Calculated properties

HSE06 ΔSCF on r2SCAN+rVV10 geometries run on bare, unpassivated (-111) surface of the monoclinic polymorph of HfO2, surface Hf atom (bonded to 6 O, and to F of the adsorbate; 1.3 Å below the adsorbate-free surface's top heavy atom; one of 4 alike) beside the adsorbed product of the step WF6 → WF5* + F*, coverage 0.76 per nm² (remark: its lab check passed, but had no case like this; the product may have lower forms; less sure for a transition metal in a compound) finished: core-level Hf 4f7/2 binding-energy shift (relative to the substrate's own line) = 0.19 eV